Calculated properties

At the r2SCAN meta-GGA level, Fe6Sn23 (space group Fm-3m) shows a shear modulus of 24 GPa and a Young's modulus of 63 GPa. According to r2SCAN+rVV10, Bi2CdGeS6 (space group Pmn21, orthorhombic) has a shear modulus of 9 GPa and a Young's modulus of 26 GPa. At the r2SCAN meta-GGA level, Ca8Au3Si12 (space group Amm2, orthorhombic) shows a shear modulus of 47 GPa and a Young's modulus of 114 GPa. According to r2SCAN meta-GGA, InGaN2 (space group I-42d) has a shear modulus of 79 GPa and a Young's modulus of 204 GPa. According to r2SCAN meta-GGA, α-GeSe (space group Pnma) has a shear modulus of 16 GPa and a Young's modulus of 39 GPa. At the r2SCAN meta-GGA level, Tl4Cu3CdF12 (space group Im-3) shows a shear modulus of 26 GPa and a Young's modulus of 68 GPa. According to r2SCAN meta-GGA, Mg3Pt17Ga4 (space group I4/mmm, tetragonal) has a shear modulus of 74 GPa and a Young's modulus of 199 GPa. According to r2SCAN meta-GGA, Sc2HfFe5Co (space group P-3m1, trigonal) has a shear modulus of 79 GPa and a Young's modulus of 198 GPa.